tetragonal Ba2CaWO6 [I4/m, tetragonal] was studied in r²SCAN+U, where its E_f equals -3.07 eV/atom.
tetragonal K2In2BiSb [P4/nmm, tetragonal] was studied in r²SCAN+rVV10, for the best-conducting or the mean polarisation (remark: above a zero of ε1 at 1.16 eV that is too damped to count), where its lowest plasmon resonance energy (max-conductivity or avg. polarization) equals 10.19 eV.
Within DFT-r2SCAN, orthorhombic KFe6GeTe2Se6 [Imm2, orthorhombic] is found to have a theoretical density of 4.96 g/cm³, a ΔE vs. competing phases of 81 meV per atom, a crystal binding energy relative to isolated atoms of 3.67 eV/atom and a density of states at the Fermi level of 0.27 per eV per atom.
Within r²SCAN+rVV10, the (011) surface of monoclinic P4O6Se [P21/c, monoclinic] is found to have an ionization potential of 6.25 eV.
orthorhombic CaScB3O7 [Cmm2, orthorhombic] was studied in r²SCAN, of the electrons alone, at long wavelengths, where its optical birefringence equals 0.068 and its real part of the refractive index equals 1.860.
Within r²SCAN, for the best-conducting or the mean polarisation, orthorhombic Cu2In6O5Br5 [Cmcm, orthorhombic] is found to have a lowest plasmon resonance energy (max-conductivity or avg. polarization) of 1.62 eV.
Within Boltzmann equation in PET-MAD, on a structure that the potential relaxed and DFT didn't, rhombohedral NaCdIn3P4 [R3m, rhombohedral] (temperature: 300) is found to have a directionally averaged lattice contribution to the thermal conductivity at 300 K (MLFF + BTE) of 1.68 W/(m·K), a κph at 300 K along the most thermally conductive direction, from the BTE using a machine learning potential (MLP) of 2.28 W/(m·K), a smallest principal value of the MLIP-based BTE lattice thermal conductivity tensor at 300 K of 0.49 W/(m·K), a lattice thermal conductivity anisotropy ratio κ_max/κ_min at 300 K (BTE, machine-learned potential) of 4.63, a direction-averaged LTC in the isotopically pure limit at 300 K (MLP-based phonon BTE) of 1.69 W/(m·K) and a phonon ⟨Γ/ω⟩ at 300 K (MLIP, BTE) of 4.06 %.
orthorhombic Ba3Pd2S [Cmmm, orthorhombic] (temperature: 300) was studied in Boltzmann equation in r²SCAN, where its average frequency-normalised phonon linewidth at 300 K (Boltzmann transport, r2SCAN) equals 7.13 % and its fraction of the phonon thermal conductivity carried by interband tunneling at 300 K (r2SCAN BTE) equals 9.86 %.
cubic Sr8Al4TaNb3O24 [Pm-3m, cubic] was studied in DFT-HSE06, where its E_f equals -3.12 eV/atom.
orthorhombic Ra2Pd2Au [Cmcm, orthorhombic] was studied in Eliashberg theory (on r²SCAN's linear response, with PBEsol's spin-orbit correction), where its linear specific heat coefficient γel (r2SCAN, incl. any SOC correction) equals 6.42 mJ/(mol K²), its anisotropic Eliashberg Tc (r2SCAN, with any spin-orbit correction) equals 0.0 K, its electron-phonon coupling strength from r²SCAN with any correction for spin-orbit interaction equals 0.26, its superconducting critical temperature Tc (isotropic Migdal–Eliashberg, r2SCAN, with any spin–orbit coupling correction) equals 0.0 K, its λ × mean-squared phonon energy equals 21 meV² and its Allen-Dynes logarithmic average frequency ωln (r2SCAN, any SOC correction included) equals 7.1 meV.
Within Boltzmann equation in r²SCAN, monoclinic Al4Ge3O12 [C2/m, monoclinic] (temperature: 300) is found to have an isotropic average of the lattice thermal conductivity tensor at 300 K (Boltzmann transport, r2SCAN meta-GGA) of 23.23 W/(m·K), a r2SCAN phonon thermal conductivity κph in the direction of poorest heat conduction at 300 K of 14.3 W/(m·K), a κL anisotropy (max/min) at 300 K from the r²SCAN phonon BTE of 2.57, an average frequency-normalised phonon linewidth at 300 K (Boltzmann transport, r2SCAN) of 0.84 % and a fraction of the phonon thermal conductivity carried by interband tunneling at 300 K (r2SCAN BTE) of 2.35 %.
Within RPBE against the same mixture relaxed again, monoclinic Cu2Ta4O11 [C2/c, monoclinic] (compare: mixture) is found to have a RPBE formation energy with respect to the mixture of competing phases of 44 meV per atom.